| Formula | Symmetry | System | Functional | Remark | Principal component of A(¹⁷O) with the smallest absolute value [MHz] | Intermediate-magnitude principal value of the ¹⁷O hyperfine tensor [MHz] | Largest-magnitude principal value of the ¹⁷O hyperfine tensor [MHz] | Core correction A1c to the ¹⁷O Fermi-contact hyperfine coupling [MHz] |
|---|---|---|---|---|---|---|---|---|
| baddeleyite-type hafnium dioxide | - | Lu substitutional on Hf next to a Sn substitutional on Hf, charge +1, spin 1, about C1 symmetry, nucleus: O with 1 Sn at 2.01 Å, 1 Hf at 2.10 Å, 1 O at 2.26 Å and 1 Lu at 2.38 Å, 2.98 Å from the atom with the most spin | HSE06 | - | 7.20 | 9.02 | -76.0 | 24.8 |
| monoclinic zirconium oxide | P2_1/c | Ge substitutional on Zr next to a Si substitutional on Zr, charge -1, spin 1/2, about C1 symmetry, nucleus: O with 3 Zr at 2.15 to 2.29 Å and 1 Ge at 2.36 Å, 2.36 Å from the atom with the most spin | HSE06 | this charge is never the stable one | -42.9 | -43.0 | -85.4 | 11.3 |
| α-Al2O3 | R-3c | Ca on Al's site next to a vacancy of O, charge +2, spin 1/2, about C1 symmetry, nucleus: O with 3 Al at 1.84 to 1.91 Å and 1 Ca at 2.33 Å, 2.67 Å from the atom with the most spin | HSE06 | - | 0.74 | 0.80 | -12.6 | 3.40 |
| HfZrO4 | Pc | Al on Hf's site next to Ga on Hf's site, polar orthorhombic phase, Hf and Zr in alternate (001) planes, charge -1, spin 1/2, about C1 symmetry, nucleus: O with 1 Ga at 1.90 Å, 1 Zr at 2.16 Å and 1 Hf at 2.22 Å, 2.91 Å from the atom with the most spin | HSE06 | this charge is never the stable one | -0.50 | -0.63 | -13.2 | 3.34 |
| monoclinic gallia | - | C substitutional on O next to a C substitutional on O, charge +1, spin 1/2, on the O site with 3 Ga at a mean 1.91 Å and the O site with 3 Ga at a mean 1.91 Å, about Ci symmetry, nucleus: O with 3 Ga at 1.81 to 1.95 Å, 3.36 Å from the atom with the most spin, mean of 2 alike | HSE06 | - | -5.71 | -5.92 | -14.2 | 2.00 |
| MgO | Fm-3m | N on O's site next to interstitial H, charge +1, spin 1/2, about Cs symmetry, nucleus: O with 6 Mg at 2.10 to 2.12 Å, 2.96 Å from the atom with the most spin, mean of 2 alike | HSE06 | - | 1.46 | 1.51 | -5.14 | 1.59 |